At the DD-PBE0 level, substitutional Cl at the O site in a-InGaZnO with In:Ga:Zn = 5:1:3 (remark: a learned potential made the glass; not checked against measurements; the sites that gave a value needn't be typical; some of the neutral vacancies are shallow in r2SCAN, and may ionise in a larger cell) shows a standard deviation over sites of the Fermi level, counted upwards from the conduction band minimum, at which the ion takes two electrons and parts into a neutral O vacancy and a distant ion (charge +1) of 0.39 eV.